According to DFT (r2SCAN), AlTiSbO6 [P42nm, No. 102] has a calculated density of 5.25 g/cm3, an E_hull (compound itself excluded from the hull) of 10 meV atom⁻¹ and a cohesion energy of 5.72 eV atom⁻¹. According to DFT (r2SCAN), UB12 (uranium dodecaboride) [Fm-3m, No. 225] has a calculated density of 5.91 g/cm3, an E_hull (compound itself excluded from the hull) of -62 meV atom⁻¹, a cohesion energy of 6.41 eV atom⁻¹ and a DOS at EF of 0.24 per eV per atom. Measurements on UB12 (Fm-3m) find a density of 5.82 g/cm³ (face-centered cubic, X-ray density). According to r²SCAN+U, GdTiMoO6 [P212121] has a calculated density of 6.19 g/cm3 and an E_hull (compound itself excluded from the hull) of 16 meV atom⁻¹. At the DFT (r2SCAN) level, Sb3Te [R-3m, No. 166] shows a calculated density of 6.75 g/cm3, an E_hull (compound itself excluded from the hull) of 88 meV atom⁻¹, a cohesion energy of 2.44 eV atom⁻¹ and a DOS at EF of 0.545 per eV per atom. At the DFT (r2SCAN) level, Zn3Mn2FeSn6N12 [I-4] shows a calculated density of 6.27 g/cm3, an E_hull (compound itself excluded from the hull) of 87 meV atom⁻¹, a cohesion energy of 3.91 eV atom⁻¹ and a DOS at EF of 0.16 per eV per atom. At the r²SCAN+rVV10 level, Pt3S2 [Immm, No. 71] shows a calculated density of 12.35 g/cm3, an E_hull (compound itself excluded from the hull) of 188 meV atom⁻¹, a cohesion energy of 5.13 eV atom⁻¹ and a DOS at EF of 0.57 per eV per atom. At the r²SCAN+rVV10 level, Ga5As5H5IBr4 [Pmn21, No. 31] shows a calculated density of 4.19 g/cm3, an E_hull (compound itself excluded from the hull) of 20 meV atom⁻¹ and a cohesion energy of 2.88 eV atom⁻¹. At the DFT (r2SCAN) level, Nb2CAs MAX phase shows a calculated density of 7.88 g/cm3, an E_hull (compound itself excluded from the hull) of -6 meV atom⁻¹, a cohesion energy of 6.59 eV atom⁻¹ and a DOS at EF of 0.33 per eV per atom. Experiment gives Nb2CAs (P63/mmc) a density of 8.025 g/cm³ (theoretical density from lattice parameters). According to r²SCAN+U+rVV10, Cu2SiO3 [Pmmn] has a calculated density of 5.40 g/cm3 and an E_hull (compound itself excluded from the hull) of 200 meV atom⁻¹. According to DFT (r2SCAN), PbTh2O2 [I4/mmm, No. 139] has a calculated density of 11.07 g/cm3, an E_hull (compound itself excluded from the hull) of 6 meV atom⁻¹, a cohesion energy of 6.78 eV atom⁻¹ and a DOS at EF of 0.12 per eV per atom. According to r²SCAN+rVV10, BaBi2OF10 [P1, No. 1] (non-spin-polarized) has a calculated density of 6.10 g/cm3 and a cohesion energy of 3.81 eV atom⁻¹. According to r²SCAN+rVV10, CuNOF4 [C2/m, No. 12] has a calculated density of 3.45 g/cm3, an E_hull (compound itself excluded from the hull) of -32 meV atom⁻¹ and a cohesion energy of 3.41 eV atom⁻¹.